PtSnSe₄ (space group P2/m), two-dimensional crystal, 2 layers | LDA | CBM depth below vacuum: 4.90 eV
(100)-oriented AlGa₂NAs₂ surface (space group I4̄m2), 7.6 Å film | r²SCAN | CBM depth below vacuum: 4.84 eV